DFT results

With GFN1-xTB (tight binding), we obtain for a sheet of W2Mo2S5Se3 (+3.6% uniaxial strain in its plane, at right angles to a shortest lattice vector, other dimensions held) a calculated minimum vertical band gap of 1.487 eV.